Simulation summary

RuAl (space group Pm-3m), Co on Ru's site at the antiphase boundary on (110), with a shift of 1/2[1-11], after sliding sideways from the ideal structure | DFT-r2SCAN (remark: not checked against measurements; the guest's magnetic state differs between sites) | E_seg at the site nearest the fault plane, negative for binding 0.157 eV | segregation energy at the lowest-energy site near the fault (negative = bound) -0.032 eV
Si(001)/Si4O5N2 interface, Si dangling bond (backed by three Si, a model of the Pb1 centre) with added NH2 near the interface, depth in Si = 1.1 Å, relative to interface 2 | DFT-r2SCAN (remark: one site in one model; shallow levels aren't counted; a lower structure may be missing) | charge state stable for all Fermi levels in the Si band gap 0.00 e
polar Pca2₁ Hf0.5Zr0.5O2 containing Gd on 6.25% of cation sites together with compensating O-site vacancies on 1.56% of O sites, (001)-oriented film at -2% epitaxial strain, biaxial, one Hf15Zr15Gd2O63 special quasirandom structure, uniform switching through the Pbcm phase, oxygen ions passing through the cation planes | r²SCAN+rVV10 (remark: this method missed its lab check; real films switch at far lower fields) | intrinsic E_c from the steepest slope of the path (forward) 18.1 MV/cm | intrinsic coercive field from the maximum slope of the switching path, backward 16.8 MV/cm
amorphous In2O3, O atom (bonded to 4 In; 2.66 Å from the defect) at an O vacancy (charge 0; the missing O was bonded to 4 In; nearest metals In at 1.6 Å, In at 2.1 Å, In at 2.1 Å and In at 2.7 Å) | DFT-r2SCAN (remark: not checked against measurements; a learned potential made the glass; it may ionize in a larger cell; with the core hole its sign may differ) | initial-state O 1s core-level binding energy shift relative to the O average in the defect-free film 0.38 eV | O 1s binding energy shift in the initial-state approximation, relative to the same atom without the defect 0.24 eV
InGaZnO4 (amorphous, low density, 4.75 g/cm³), O atom (bonded to 2 Ga and 1 Zn; 3.24 Å from the defect) at interstitial H (charge +1; as a hydroxyl; nearest metals Ga at 2.4 Å, In at 2.6 Å, Zn at 2.8 Å, Ga at 3.2 Å and Zn at 3.3 Å) | DFT-r2SCAN (remark: such values missed their lab check; a learned potential made the glass) | NQCC C_Q for ¹⁷O 4.78 MHz | EFG tensor asymmetry 0.49
amorphous Ga2O3, O atom (neighbours Ga at 1.87 Å (which has 3 O), Ga at 1.87 Å (4 O), Ga at 1.94 Å (5 O); 2.42 Å from the defect) at an O vacancy (charge 0; the missing O was bonded to 3 Ga; nearest metals Ga at 1.3 Å, Ga at 1.7 Å, Ga at 3.0 Å, Ga at 3.2 Å and Ga at 3.3 Å), 1 eV broadening, energy scale calibrated to ZnO's measured peak | r²SCAN with a full core hole (remark: not checked against measurements; a learned potential made the glass; includes a lasting rearrangement of the glass) | maximum cross-section σ_max of the 1st of 4 O K-edge absorption peaks 1.06 Mb | cross section at the 2nd of 4 maxima in the O K-edge NEXAFS 0.80 Mb | O K-edge XAS peak height (absolute cross section, 3rd of 4 peaks) 0.81 Mb | oxygen K-edge X-ray absorption cross section at peak 4 of 4 0.49 Mb
amorphous ternary oxide containing gallium and zinc in a mole ratio of 1 to 1, Zn atom (with a share of the trapped electrons; neighbours O at 1.93, 2.08 and 2.14 Å; nearest metal Ga at 2.41 Å; 3.67 Å from the defect) at interstitial H (charge -1; as a hydroxyl; nearest metals Ga at 2.4 Å, Zn at 2.4 Å, Ga at 2.7 Å, Ga at 2.8 Å and Ga at 2.8 Å) | DFT-r2SCAN (remark: not checked against measurements; a learned potential made the glass; metals trap two of the electrons, and in HSE06 such forms are almost never as stable as charge +1; includes a lasting rearrangement of the glass; without the cell's charged background, about 0.2 eV higher per unit of positive charge; with the core hole its sign may differ) | initial-state Zn 1s core-level binding energy shift relative to the Zn average in the defect-free film 0.20 eV | Zn 1s binding energy shift in the initial-state approximation, relative to the same atom without the defect 0.21 eV
wurtzite ZnO (space group P63mc), Sn on Zn's site next to a vacancy of Zn, charge +1, spin 1/2, about C1 symmetry, nucleus: Zn with 4 O at 1.93 to 2.01 Å, 2.01 Å from the atom with the most spin | PBEsol on HSE06 geometries | zinc-67 nuclear quadrupole coupling constant (NQCC) 8.59 MHz | Voronoi spin population of the atom 0.017 electrons